Simulation summary

## trigonal Al2 Ge1 O6 Zn1 (space group P3̄m1)
RPA@r2SCAN results
energy of formation: -2.40 eV per atom

## rhombohedral Ru1 Ti4 (space group R3̄m)
BEEF-vdW results
energy of formation: -0.32 eV per atom